Calculated properties

| Formula | Symmetry | Functional | Volume [Å³ per atom] |
|---|---|---|---|
| Li10Tl2S7 | No. 25 | r²SCAN+rVV10 | 17.8 |